- tungsten mononitride (WN) (Pm-3m), Sn atom occupying a N lattice site, chemical potentials bounded by the elemental phases or spontaneous vacancy formation, competing compounds not considered: PBEsol on r²SCAN geometries (remark: not checked against measurements) solution energy (W-rich, Sn from bulk Sn) 5.02 eV, solution energy (N-rich, Sn from bulk Sn) 6.11 eV